Simulation summary

formula & theory & remark & distance of closest approach between Rh atoms [Å] \\
\hline
Σ85 (760)[001] symmetric tilt grain boundary in fcc Rh & r2SCAN & a lower structure may exist; may depend on the cell's size & 2.42 \\